{"formula": "Ta(CH3CH(CH2)CH3)F4* → TaF4* + CH3CH(CH2)CH3* on the Al-terminated Al3Ta(110) surface", "xc": "optB88-vdW//rev-vdW-DF2", "remark": "the same calculation in rev-vdW-DF2 missed its lab check; the barrier may be too low, as DFT didn't follow the whole path", "activation barrier from the adsorbed reactant [eV]": 0.52}
{"formula": "Cu segregated at the Σ5 (310)[001] symmetric tilt grain boundary in fcc Al", "case": "preferred segregation site, areal solute density 1/1.01 nm⁻²", "xc": "DFT (r2SCAN)", "shortest Cu-Al distance from the solute [Å]": 2.43, "Bader charge of the Cu solute [e]": -2.67, "Voronoi volume of the Cu solute [Å³]": 12.9}